First-principles data

- ZrWSi (Ima2), (010) surface, 12.5 Å film: MACE-MPA-0 (machine-learned potential) γ_surf 2.61 J/m2
- (010) AuAl surface (P2_1/m), 8.7 Å film: DFT-PBEsol density of states within about 0.4 eV of the Fermi energy 0.326 states/eV per atom